rSCAN predicts that PdPtFe2Ge2 (P4mm, #99) has a magnetic moment of 0.68 μB/atom. PBEsol predicts that CuTa5 (P4/mmm, #123) has a density of states N(E) averaged over approximately EF ± 0.4 eV of 0.996 states/eV per atom.